crystal, system, functional, remark, result
amorphous phase of TaC, prepared by the melt-quenching technique, LDA on PBEsol geometries, some light atoms bonded to each other; a learned potential made the glass, Fermi-level density of states 0.35 states/(eV atom); energy above the Fm-3m crystal 0.617 eV/atom
solid Bi(Me)3, "molecular solid, space group: P-1, formula units per primitive cell: 2", PBE0-D4//rev-vdW-DF2, the same calculation in rev-vdW-DF2 missed its lab check on differences between like compounds, static sublimation energy without vibrational contributions 51.8 kJ mol⁻¹; subl. enthalpy (298 K) 47.5 kJ mol⁻¹; ΔE_disp (D4 part of the static sublimation energy) 57.1 kJ mol⁻¹